First-principles data

- orthorhombic YVFe11 (space group No. 44): r2SCAN + spin-orbit coupling orbital moment μL of Y for spins parallel to the c axis -0.007 μB, Y orbital moment for magnetization along the b axis -0.007 μB